Calculated properties

Q: What does rev-vdW-DF2 on r2SCAN+rVV10 geometries give for the reaction Si-CH3 + HBr → Si-Br + CH4 of one molecule with one Si-CH3 bond in OSG (SiCOH) with one methyl group per Si atom (modeled as Si$_{22}$C$_{22}$O$_{33}$H$_{66}$) (lowest found in a search over such bonds) (remark: barely checked against measurements; the glass is a bond-switching model; probably about 0.2 eV too low, to judge by coupled cluster on molecules)?
A: The barrier height ΔE‡ relative to the infinitely separated molecule and glass is 1.00 eV.

Q: What does PBE0-D3(BJ) on r2SCAN+rVV10 geometries give for the reaction In-O + NH3 → In-NH2 + H-O of one molecule with one In-O bond in In$_2$O$_3$ (amorphous) (at one 2.21 Å bond picked for a low transition state, with the attacked In bonded to 5 O, and the leaving O to 4 In at angles of 86°, 94° and 146° to the bond) (remark: barely checked against measurements; a learned potential made the glass; other bonds change too; probably about 0.2 eV too low, to judge by coupled cluster on molecules; the search is unsure in glasses with a metal; counted from a lower form of the glass)?
A: The barrier height ΔE‡ relative to the infinitely separated molecule and glass is 0.47 eV.

Q: What does r2SCAN+rVV10 give for the reaction B-N + HBr → B-Br + H-N of one molecule with one B-N bond in amorphous sp²-BN (mean over 2 typical bonds) (remark: barely checked against measurements; the glass is a bond-switching model; probably about 0.2 eV too low, to judge by coupled cluster on molecules; many such bonds gave no path; the molecule may have easier ways to react)?
A: The barrier height ΔE‡ relative to the infinitely separated molecule and glass is 2.55 eV and the energy barrier relative to the most stable pre-reaction complex at the bond is 2.32 eV.

Q: What does RPBE//r2SCAN+rVV10 give for the etch step Cl(g) → Cl (on its neighbour Si), with the surface's C-Si (the named bond) parted (the first reaction of Cl• near the C-Si dimer bond of (*Si)2(*SiCl)CCl; C in place of the reacting Si atom) on Si(100)-(2×1), with one Cl on each dimer atom (1.18 nm² cell) (remark: r2SCAN+rVV10 missed its lab check on barriers; another bond may react more easily; semilocal DFT tends to lower or remove radicals' barriers; the etchant has already bound at the start; the saddle may be that of another motion; without the halogen atom's spin-orbit coupling)?
A: The apparent activation barrier relative to the separated reactants is 0.02 eV.

Q: What does r2SCAN+rVV10 give for the reaction Ta-N + H2 → Ta-H + H-N of one molecule with one Ta-N bond in Ta$_3$N$_5$ (amorphous) (at one 2.18 Å bond picked as typical, with the attacked Ta bonded to 6 N, and the leaving N to 3 Ta at angles of 92° and 95° to the bond) (remark: barely checked against measurements; a learned potential made the glass; probably about 0.2 eV too low, to judge by coupled cluster on molecules; the search is unsure in glasses with a metal; the attacked bond doesn't fully break)?
A: The barrier height ΔE‡ relative to the infinitely separated molecule and glass is 1.98 eV.

Task: estimate the r2SCAN+rVV10 result for the reaction Se-Se + H2S → Se-SH + H-Se of one molecule with one Se-Se bond in amorphous GeSe2 (lowest found in a search over such bonds) (remark: barely checked against measurements; a learned potential made the glass; probably about 0.2 eV too low, to judge by coupled cluster on molecules; a higher saddle may lie on the way).
Answer: barrier height ΔE‡ relative to the infinitely separated molecule and glass 0.72 eV

Q: What does PBE0-D3(BJ) on r2SCAN+rVV10 geometries give for the reaction S-S + HBr → S-Br + H-S of one molecule with one S-S bond in GeS$_2$ (amorphous) (at one 2.06 Å bond picked as typical, with the attacked S bonded to 1 S and 1 Ge, and the leaving S to 1 S and 1 Ge at an angle of 94° to the bond) (remark: barely checked against measurements; a learned potential made the glass; probably about 0.2 eV too low, to judge by coupled cluster on molecules)?
A: The barrier height ΔE‡ relative to the infinitely separated molecule and glass is 1.38 eV and the energy barrier relative to the most stable pre-reaction complex at the bond is 1.82 eV.

Task: estimate the PBE0-D3(BJ) on r2SCAN+rVV10 geometries result for the reaction B-O + CH3OH → B-OCH3 + H-O of one molecule with one B-O bond in borophosphosilicate glass with three B and two P to 14 Si (modelled as Si28B6P4O75) (at one 1.35 Å bond picked as typical, with the attacked B bonded to 3 O, and the leaving O to 1 B and 1 Si at an angle of 149° to the bond) (remark: barely checked against measurements; the glass is a bond-switching model; probably about 0.2 eV too low, to judge by coupled cluster on molecules; the attacked bond doesn't fully break; the energy may include a settling of the glass).
Answer: barrier height ΔE‡ relative to the infinitely separated molecule and glass 1.28 eV

Task: estimate the r2SCAN+rVV10 result for the etch step (*N)2(*NH)Si(NH2) + HCl(g) → (*N)2(*NH)SiCl + NH3(g) (HCl replacing NH2) on amorphous Si$_3$N$_4$ slab bearing 4.3 NH$_2$ and 4.3 NH per square nanometer of surface (at the Si that starts bonded to N at 1.71, N at 1.71, N at 1.81 and N at 1.85 Å, whose 1.71 Å bond breaks, 1.16 nm² cell) (remark: this method missed its lab check on barriers; a higher saddle may lie on the way; its edge-sharing tetrahedra may be unusually reactive; one patch of a glass that a learned potential made; one site of one small amorphous model; the saddle covers only a later part of the step; the surface is metastable, as it has a lower form).
Answer: transition state energy E$_{TS}$ referenced to the free reactants 0.43 eV

Task: estimate the rev-vdW-DF2//r2SCAN+rVV10 result for the reaction PH2C(CH3)3(g) → PHC(CH3)3* + H* (dissociative adsorption) at the two atoms of one dimer (bare As and bare As) on clean GaAs(001)-β2(2×4) (the dimer is a top one, 2.55 nm² cell) (remark: r2SCAN+rVV10 missed its lab check on barriers).
Answer: relative energy of the transition state (zero = separated reactants) 0.44 eV and reverse barrier relative to an intermediate state 0.82 eV

Task: estimate the r2SCAN on r2SCAN+rVV10 geometries result for the reaction As-Se + NH3 → As-NH2 + H-Se of one molecule with one As-Se bond in As$_2$Se$_3$ (amorphous) (mean over 3 typical bonds) (remark: barely checked against measurements; a learned potential made the glass; probably about 0.2 eV too low, to judge by coupled cluster on molecules; at some sites the attacked bond doesn't fully break; a higher saddle may lie on the way; at some sites a higher saddle may lie on the way).
Answer: barrier height ΔE‡ relative to the infinitely separated molecule and glass 1.62 eV

Task: estimate the r2SCAN+rVV10 result for the reaction B-N + HBr → B-Br + H-N of one molecule with one B-N bond in amorphous SiBCN with 8 at.% H (Si$_{28}$B$_{24}$N$_{54}$C$_8$H$_{10}$ model) (at one 1.44 Å bond picked as typical, with the attacked B bonded to 2 N and 1 C, and the leaving N to 2 B and 1 Si at angles of 98° and 129° to the bond) (remark: barely checked against measurements; the glass is a bond-switching model; this glass's gap and easiest reactions may be those of defects; probably about 0.2 eV too low, to judge by coupled cluster on molecules; the attacked bond doesn't fully break).
Answer: barrier height ΔE‡ relative to the infinitely separated molecule and glass 2.43 eV and energy barrier relative to the most stable pre-reaction complex at the bond 0.23 eV